## Ta3Mo2WB6 (C2, monoclinic)
r²SCAN results
average distance between Mo and its 7 nearest neighbours: 2.388 Å
average distance between W and its 7 nearest neighbours: 2.384 Å